First-principles data

Fm-3m PtIn2(111) on P63mc BeO(10-10)
functional: r2SCAN+rVV10 with HSE06 band edges
remark: this method failed a lab check: a barrier's change between two metals on one substrate
Ec − EF at the interface: 4.87 eV
EF − Ev at the interface: 4.72 eV

tetragonal SnO2 (101) with an orthorhombic Sr3As4 (010) overlayer
functional: r2SCAN+rVV10 with HSE06 band edges
valence band lineup (Sr3As4 measured from SnO2): 3.11 eV
conduction band lineup (Sr3As4 measured from SnO2): 1.38 eV

orthorhombic TiGe2 (111)/orthorhombic FeP2 (010) contact
functional: r2SCAN+rVV10 with HSE06 band edges
remark: this method failed a lab check: a barrier's change between two metals on one substrate
Ec − EF at the interface: 0.340 eV
EF − Ev at the interface: 1.27 eV

C2/m MgV2O6(001) on P63/mmc WSe2(0001)
functional: r2SCAN+rVV10
work of separation (WoS): 0.240 J/m^2
minimum distance across the interface d_min: 3.13 Å
interface dipole potential: -0.0218 eV

CuIn3P2S2 (P-4m2)
functional: r2SCAN
clamped-ion permittivity ε∞ computed with the r2SCAN functional: 9.91

P42/mnm MgH2(110) on P-4m2 InGaAs2(100) [zincblende (110)]
functional: r2SCAN+rVV10 with HSE06 band edges
valence band lineup (MgH2 measured from InGaAs2): -2.28 eV
conduction band lineup (MgH2 measured from InGaAs2): 2.04 eV

rhombohedral TlSbTe2 (0001) on an orthorhombic Cd2GeAs4 (100) substrate
functional: r2SCAN+rVV10
work of separation (WoS): 0.543 J/m^2
minimum distance across the interface d_min: 2.90 Å
interface dipole potential: -1.19 eV

yttrium zirconium nitride (Y3ZrN4) (Cmmm, No. 65)
functional: r2SCAN
W_adh with Al(111) (DFT, r²SCAN): 1.11 J/m^2
r2SCAN wetting ratio with Al(111): 0.59

monoclinic Ni5Ge3 (100) on a cubic BP (110) substrate, fit 4
functional: r2SCAN+rVV10
remark: this method failed a lab check: work of separation
work of separation (WoS): 2.47 J/m^2

monoclinic Ga2O3 (100) on a cubic BaSnO3 (100) substrate
functional: r2SCAN+rVV10
work of separation (WoS): 1.99 J/m^2
minimum distance across the interface d_min: 2.00 Å
interface dipole potential: 0.611 eV

monoclinic Al2O3 (100) on a hexagonal CuScO2 (11-20) substrate
functional: r2SCAN+rVV10
work of separation (WoS): 1.07 J/m^2
minimum distance across the interface d_min: 1.96 Å
interface dipole potential: 0.841 eV

ZrRhGa (P-62m)
functional: r2SCAN
bulk modulus: 163 GPa

tetragonal YSi2 (001)/cubic ZnTe (100) contact
functional: r2SCAN+rVV10 with HSE06 band edges
remark: this method failed a lab check: a barrier's change between two metals on one substrate
Ec − EF at the interface: 1.56 eV
EF − Ev at the interface: 0.474 eV

cubic Pd (111) on a TiO2 (101) [I4_1/amd] substrate, fit 2
functional: r2SCAN+rVV10
minimum distance across the interface d_min: 2.08 Å
interface dipole potential: 0.00682 eV

P4/mmm MnPt(001) on I4/mcm Fe2B(101)
functional: r2SCAN+rVV10
minimum distance across the interface d_min: 2.23 Å

a-MgO/4H-SiC insulator-semiconductor interface
functional: r2SCAN
remark: a learned potential made the glass
density of the dielectric: 2.91 g/cc
electronic dielectric constant of the gate insulator: 2.90

Immm CsS(101) on Fd-3m Si(111), fit 3
functional: r2SCAN+rVV10 with HSE06 band edges
valence band lineup (CsS measured from Si): -1.73 eV
conduction band lineup (CsS measured from Si): -0.142 eV

monoclinic HfSe3 (001) on a tetragonal Si3Ge (112) [diamond structure (110)] substrate
functional: r2SCAN+rVV10
work of separation (WoS): 1.62 J/m^2
minimum distance across the interface d_min: 2.23 Å
interface dipole potential: 0.114 eV

P63mc GaN(11-20) on I-4 Cu2ZnSnS4(100)
functional: r2SCAN+rVV10 with HSE06 band edges
valence band lineup (GaN measured from Cu2ZnSnS4): -1.41 eV
conduction band lineup (GaN measured from Cu2ZnSnS4): 0.456 eV

cubic TlBr (110) with a rhombohedral Bi2Te3 (0001) overlayer, fit 2
functional: r2SCAN+rVV10 with HSE06 band edges
valence band lineup (Bi2Te3 measured from TlBr): 0.459 eV
conduction band lineup (Bi2Te3 measured from TlBr): -1.13 eV

GaS/PtTeS heterobilayer
functional: r2SCAN+rVV10 with HSE06 band edges
remark: this method failed a lab check: barrier for holes
valence band lineup (PtTeS measured from GaS): 0.400 eV

cubic TiN (100)/tetragonal BaTe3 (001) contact, fit 2
functional: r2SCAN+rVV10 with HSE06 band edges
remark: this method failed a lab check: a barrier's change between two metals on one substrate
Ec − EF at the interface: 0.149 eV
EF − Ev at the interface: 1.23 eV

Ni(111) on SrMoO4(001) (scheelite structure)
functional: r2SCAN+rVV10 with HSE06 band edges
Ec − EF at the interface: 1.04 eV

hexagonal CrSi2 (10-10) with a tetragonal AgAlTe2 (110) overlayer
functional: r2SCAN+rVV10 with HSE06 band edges
valence band lineup (AgAlTe2 measured from CrSi2): -0.632 eV
conduction band lineup (AgAlTe2 measured from CrSi2): -0.0503 eV